Computed values

orthorhombic ordered Mg0.5Cd0.5S0.25Te0.75 [Pmm2, no. 25]
functional: HSE06
lowest optical phonon frequency at Γ (imaginary shown as negative): 38.15 cm^-1